Simulation summary

* ilmenite cadmium metastannate: HSE06 hybrid DFT volume 13.0 Å³/atom
* HoScO3 (space group Pnma): an optimally tuned hybrid (PBE-based) (remark: 4f levels left out) offset of the lowest direct gap above the band gap, calculated with the optimally tuned hybrid 0.02 eV, tuned short-range Fock exchange fraction α 27.1 %, mean-square spread of the Wannier orbital chosen for optimal tuning 1.20 Å²
* MoTe7S16 (space group R-3m): HSE06+D3 E$_{form}$ 0.06 eV/atom
* orthorhombic Ni$_2$Pt$_5$Si (space group Pbam, No. 55): r2SCAN meta-GGA magnetic moment per atom 0.00 μB/atom
* CaCr4C4 (space group I4/m), (310) surface: r2SCAN meta-GGA surface energy per unit area 1.94 J m-2
* tetragonal SrCa$_7$Ti$_8$O$_{24}$ (space group I$\bar{4}$m2, No. 119): HSE06 hybrid DFT E$_{form}$ -3.26 eV/atom
* orthorhombic Hf$_3$Pd$_4$Ge$_2$As$_2$ (space group Immm, No. 71): r2SCAN meta-GGA ρ 11.16 g cm⁻³, E$_{coh}$ 5.16 eV/atom, D(E$_F$) 0.442 per eV per atom
* orthorhombic Gd$_3$Pd$_5$ (space group Cmcm, No. 63): DFT (PBEsol) E$_{form}$ -0.86 eV/atom